Simulation summary

According to DFT-r2SCAN, La2NiSn3 [Pmm2] has a wavelength of the dip in reflectivity of 400 nm and a reflectance at the dip of 42 %.
According to DFT-r2SCAN, Ba2In5Zn3 [P-4m2, no. 115] has a wavelength of the dip in reflectivity of 480 nm and a reflectance at the dip of 58 %.
At the DFT-r2SCAN level, AgCo2Ti2 [P4/mbm, no. 127] shows a wavelength of the dip in reflectivity of 610 nm and a reflectance at the dip of 51 %.
According to DFT-r2SCAN, GaRh [P2_13, no. 198] has a wavelength of the dip in reflectivity of 460 nm and a reflectance at the dip of 38 %.
At the DFT-r2SCAN level, orthorhombic CaNbO3 shows a wavelength of the dip in reflectivity of 520 nm and a reflectance at the dip of 1 %.
According to DFT-r2SCAN, La2Ni4P3 [I-4m2, no. 119] has a wavelength of the dip in reflectivity of 440 nm and a reflectance at the dip of 40 %.
At the DFT-r2SCAN level, BGe2LaRu2 [P4/mmm, no. 123] shows a wavelength of the dip in reflectivity of 520 nm and a reflectance at the dip of 39 %.
At the DFT-r2SCAN level, RhRuScY [P4mm, no. 99] shows a wavelength of the dip in reflectivity of 430 nm and a reflectance at the dip of 36 %.
At the DFT-r2SCAN level, AlIr2Sc4 [R-3m, no. 166] shows a wavelength of the dip in reflectivity of 460 nm and a reflectance at the dip of 38 %.
According to DFT-r2SCAN, Ga3Zn4 [Immm, no. 71] has a wavelength of the dip in reflectivity of 690 nm and a reflectance at the dip of 86 %.
At the DFT-r2SCAN level, Cu4Ge2Zr3 [P-62m, no. 189] shows a wavelength of the dip in reflectivity of 560 nm and a reflectance at the dip of 50 %.
At the DFT-r2SCAN level, CaCoSi3 [I4mm, no. 107] shows a wavelength of the dip in reflectivity of 400 nm and a reflectance at the dip of 46 %.